First-principles data

| crystal | space group | theory | static dielectric constant |
|---|---|---|---|
| Ta2AlO6 | Cmmm, orthorhombic | r2SCAN | 32 |